1. CsBrF2 (R-3m), -1.5% biaxial strain in the (0001) plane: DFT (r2SCAN) volume 23.2 A^3/atom
2. HfO (P-62m): DFT (PBEsol) volume 12.3 A^3/atom